compound	space group	case	functional	result
AuMg	-	thin film exposing the (110) face, ~9 Å thick, outermost Mg replaced by Zn	DFT-PBEsol	work function 4.7 eV
monoclinic ZrHf2S2Se4	Cm	As_S defect, 1 of 6 replaced	r2SCAN+rVV10	substitution energy 2.7 eV
PbSn	Pmma	-	DFT-PBEsol	volume 38 Å³/atom
monoclinic GeSSe	P21/m	2D slab, 2 monolayers	PBE+D3(BJ)	cleavage energy 0.4 J/m2